First-principles data

crystal & symmetry & system & method & DOS near E$_F$ (about ±0.2 eV) [states/eV per atom] \\
\hline
ordered Sn$_{0.5}$Ge$_{0.5}$As & I-42d, #122 & - & DFT-PBE & 0.297 \\
Sr$_2$Hf$_2$SiCl$_5$ & Immm, #71 & biaxially strained by +1% in the (010) plane & DFT-PBE & 0.260 \\